First-principles data

[PET-OMAD-S (machine-learned potential)] TaSi5C6 (P3m1, No. 156): heat of formation = -0.13 eV/atom